Simulation summary

Formula & Space group & Theory & Result \\
\hline
CsK2Sb & Fm-3m & r²SCAN+rVV10 & centroid of the Cs-projected phonon DOS 44 cm-1; centroid of the K-projected phonon DOS 102 cm-1; centroid of the Sb-projected phonon DOS 69 cm-1 \\
PtSrSb & P6̄m2 & r²SCAN+rVV10 & centroid of the Sr-projected phonon DOS 102 cm-1; centroid of the Pt-projected phonon DOS 87 cm-1; centroid of the Sb-projected phonon DOS 129 cm-1 \\
K₃SeO₄F & I4/mcm & r2SCAN meta-GGA & centroid of the K-projected phonon DOS 126 cm-1; centroid of the Se-projected phonon DOS 332 cm-1; centroid of the O-projected phonon DOS 410 cm-1; centroid of the F-projected phonon DOS 174 cm-1 \\
SnAu₃P₇ & P2₁/m & r2SCAN meta-GGA & DOS-weighted average phonon frequency ω_av 233 cm-1; Debye temp. (from avg. phonon frequency) 447 K; width of the widest forbidden frequency range between phonon bands 29 cm-1; E_ZPE 43.4 meV atom⁻¹; specific isochoric heat capacity c_v at T = 298 K 0.259 kJ/(kg K) \\
PtYSr₂O₆ & P2₁/c & r2SCAN meta-GGA & DOS-weighted average phonon frequency ω_av 297 cm-1; Debye temp. (from avg. phonon frequency) 570 K; width of the widest forbidden frequency range between phonon bands 124 cm-1; E_ZPE 55.3 meV atom⁻¹; specific isochoric heat capacity c_v at T = 298 K 0.368 kJ/(kg K) \\
monoclinic Cr₃Se₄ & C2/m & r2SCAN meta-GGA & centroid of the Cr-projected phonon DOS 196 cm-1; centroid of the Se-projected phonon DOS 148 cm-1 \\
CuSr₂O₂F₂ & I4/mmm & r2SCAN meta-GGA & centroid of the Sr-projected phonon DOS 152 cm-1; centroid of the Cu-projected phonon DOS 205 cm-1; centroid of the O-projected phonon DOS 340 cm-1; centroid of the F-projected phonon DOS 264 cm-1 \\
LiNiSO₄F & P1̄ & r²SCAN+U & centroid of the Li-projected phonon DOS 355 cm-1; centroid of the Ni-projected phonon DOS 222 cm-1; centroid of the S-projected phonon DOS 691 cm-1; centroid of the O-projected phonon DOS 521 cm-1; centroid of the F-projected phonon DOS 324 cm-1 \\